* InGaZnO4 (amorphous, low density, 5.24 g/cm³), O atom (neighbours Ga at 1.85 Å (which has 4 O), Zn at 1.91 Å (3 O), Zn at 2.06 Å (4 O), Zn at 2.08 Å (3 O); 3.04 Å from the defect) at an O vacancy (charge 0; the missing O was bonded to 1 Ga and 3 Zn; nearest metals Ga at 1.6 Å, Zn at 1.7 Å, Zn at 2.5 Å, Zn at 2.6 Å and Zn at 3.7 Å), smeared by 1 eV, energy axis anchored to the peak position measured for ZnO: LAK with a full core hole on r2SCAN geometries (remark: such values missed their lab check; a learned potential made the glass) onset energy of the oxygen K-edge NEXAFS spectrum at the 0.25 Mb level 532.26 eV, O K-edge XAS intensity-weighted average energy (IWAE, 528–548 eV) 538.58 eV, 1st peak energy in O K-XANES (of 3 peaks) 533.3 eV, position of the 2nd of 3 oxygen K-edge absorption peaks 535.5 eV, energy of the 3rd of 3 peaks in the O K-edge XAS spectrum 543.9 eV